Computed values

LDA run on HfSi2O6 (C222), at p = 2 GPa finished: electron effective mass m* = 0.56 m_e
r2SCAN run on BaCaSn2O6 (I-42m) finished: electron effective mass m* = 0.30 m_e
PBEsol run on chalcopyrite magnesium germanium phosphide finished: electron effective mass m* = 0.35 m_e
LDA run on rhombohedral BiAlO3 (R3c) finished: electron effective mass m* = 0.37 m_e
PBEsol run on NbScSr2O6 (I4/m), ε_[100] = +3%, uniaxial (remark: doubtful: the result may have an error that comes from the set-up or the analysis) finished: electron effective mass m* = 0.75 m_e
r2SCAN+SOC run on TiZr2Sr3O9 (Cmmm) finished: electron effective mass m* = 0.73 m_e
LDA run on InB2N3 (P63/mcm) finished: electron effective mass m* = 0.33 m_e
r2SCAN run on ScBaLiTeO6 (F-43m) finished: electron effective mass m* = 1.23 m_e
PBE run on CdPb3Se2Te2 (R3m) finished: electron effective mass m* = 0.18 m_e
PBE run on NbBiLi2O6 (R3) finished: electron effective mass m* = 0.72 m_e
RPBE run on Hf3GeSi2N8 (Pm) finished: electron effective mass m* = 0.40 m_e
PBEsol run on SnTiBa2O6 (P4/mmm), (001)-plane biaxial strain: -1.5% (remark: doubtful) finished: electron effective mass m* = 0.63 m_e
non-SCC DFTB (tight binding) run on w-boron nitride, +3% [0001] uniaxial strain, lateral dimensions fixed finished: electron effective mass m* = 0.55 m_e
PBE run on In2GeSiO7 (C2/m), C2/m-ordered, unlike-pair fraction 100% finished: electron effective mass m* = 0.29 m_e
PBE+D3(BJ) run on Sn2S3Se (Cm), +2.4% (100) biaxial strain, out-of-plane dimension fixed (remark: doubtful) finished: electron effective mass m* = 0.37 m_e
PBEsol run on Cu2Rb2SeTe (P4mm) finished: electron effective mass m* = 0.10 m_e